Simulation summary

compound  symmetry  method  remark  ΔH_f [eV per atom]
NbSnSe4  C2/m  DFT-LDA  doubtful: it includes the strain energy of another functional's geometry  -0.53
Ta5Pd2  I4/mmm  PET-OMat-S (machine-learned potential)  -  -0.22
PbSn2HgTe4  Cmmm  GGA-PBEsol  -  -0.24
Re2Co3Zn  P-3m1  BLYP  doubtful: it includes the strain energy of another functional's geometry  0.18